Formula, Case, Method, Remark, Result
gas-phase silylation reaction MoOCl3 + Si2H6 → MoO(SiH3)Cl2 + SiH3Cl, -, r²SCAN-D4//ωB97X-D3(BJ), not checked against measurements, ΔH‡(298 K) relative to separated reactants on the doublet surface 84.9 kJ/mol
vapor-phase ligand metathesis of TaCl5 with SiH2I2 giving TaCl4I and SiH2ClI, -, ωB97M-V//ωB97X-D3(BJ), not checked against measurements, enthalpy barrier at 298 K with respect to the free reactants on the singlet potential energy surface 65.8 kJ/mol
the gas-phase reaction RuO4 + SiH(OSiH3)3 → RuO2(OSi(OSiH3)3)(OH), second reactant: a molecular model of a hydride; surface modeled: silica, r²SCAN-D4//ωB97X-D3(BJ), not checked against measurements, enthalpy barrier at 298 K with respect to the free reactants on the singlet potential energy surface 21.7 kJ/mol
gas-phase reaction Sc(nPr)3 → ScH(nPr)2 + propene, -, PBE0-D3(BJ), not checked against measurements; the saddle lies below the separated products, enthalpy of activation at 298 K (one step) 75.4 kJ/mol; activation entropy ΔS‡ at T = 298 K and p = 1 bar for a single step 5 J/(mol K)
gas-phase reaction WO2I2 + H2 → WO2HI + HI, -, r²SCAN-D4//PBE0-D3(BJ), not checked against measurements, one-step barrier height in enthalpy at 298 K with respect to the free reactants 140.2 kJ/mol
gas-phase reaction WOBr4 + NH3 → WOBr3(NH2) + HBr, -, r²SCAN-D4//ωB97M-V, not checked against measurements; the program warned about an electronic state; the barrier from the reactants' complex may be much higher, one-step barrier height in enthalpy at 298 K with respect to the free reactants 45.4 kJ/mol
gas-phase reaction AlMe2(StBu) → AlMe2(SH) + Me2C=CH2, -, CCSD(T)//PBE0-D3(BJ), not checked against measurements, enthalpy of activation at 298 K (one step) 240.5 kJ/mol
gas-phase reaction Nb(NMe2)5 → NbH(NMe2)4 + MeN=CH2, -, r²SCAN-D4//PBE0-D3(BJ), not checked against measurements; the saddle lies below the separated products, enthalpy of activation at 298 K (one step) 152.9 kJ/mol